First-principles data

Al2Si2O7 in C2/c, at 300 K by r²SCAN -> median phonon mean free path for heat conduction 140 nm, median speed of heat-carrying phonons 4.7 km s⁻¹, median τ of heat-carrying phonons 26 ps
Ba2ZnB6O12 in No. 2 by r²SCAN -> linear strain along a (%) per 1% increase in volume 0.04, per cent change in b-axis length for a unit-cell volume change of 1 per cent 0.06, Δc/c0 in percent at a ΔV/V0 of 1% 0.82